- Au2AgZn4 (R-3m), (10-11) surface, 7.4 Å film: r2SCAN N(E) within ~0.2 eV of E_F 0.308 states/eV per atom